Computed values

[ωB97M-V//PBE0-D3(BJ)] gas-phase reaction Al(CH3CH(CH2)CH3)2(acac) → AlH(CH3CH(CH2)CH3)(acac) + CH3C(CH2)CH3, acac: acetylacetonate (remark: this method missed its lab check on main-group barriers): ΔH‡ at 298 K for one step = 201.7 kJ mol⁻¹
[CCSD(T)//ωB97M-V] gas-phase reaction AsH2(iPr) → AsH + C3H8 (remark: not checked against measurements; the products need a change of spin): enthalpy of activation, ΔH‡, at T = 298 K for one step = 200.3 kJ mol⁻¹